Simulation summary

Formula & Symmetry & Case & Theory & Remark & Surface energy σ [J/m²] \\
\hline
CsNbTeO6 (1 1 3) surface & P4122 & - & r2SCAN & - & 1.0 \\
Pr2NiSn6 (1 1 0) surface & Cmmm & spin-unpolarized & r2SCAN & - & 0.8 \\
La3Rh2O7 (1 0 0) surface & Cmc21 & - & r2SCAN & - & 0.8 \\
La4Sc4PS10Cl & P1 & (1-11) surface & r2SCAN & - & 0.7 \\
Ca3SnS4 (2 1 0) surface & Pm-3m & - & r2SCAN & - & 0.6 \\
RuTeSe (1 0 0) surface & P213 & - & r2SCAN+rVV10 & - & 1.2 \\
Na11Sb3S16 & P1 & (101) surface & r2SCAN & - & 0.3 \\
Sc2TaN3 & P63/mmc & (10-10) surface & r2SCAN & - & 2.2 \\
CaBi4O9 & P2/c & (11-1) surface & r2SCAN & - & 0.6 \\
Cu2BeSnS4 & I-4 & (112) surface & r2SCAN & may be polar & 0.5 \\
PbIr2S4 (1 1 1) surface & Fd-3m & - & r2SCAN & may be polar & 0.7 \\
CuHgBeGaTe4 (1 0 0) surface & I-4 & - & r2SCAN+rVV10 & - & 0.5 \\
Zr2VRe3 & R-3m & (0001) surface & r2SCAN & - & 2.9 \\
Ag7Hg4AlSn3TcTe8Se8 (-1 1 1) surface & P1 & - & r2SCAN+rVV10 & may be polar & 0.4 \\
TaSbO5 (1 0 0) surface & P2/c & - & r2SCAN & may be polar & 1.0 \\
CuHgSiPS2 (3 1 0) surface & C2/m & - & r2SCAN & perhaps lowered by a distortion & 0.2 \\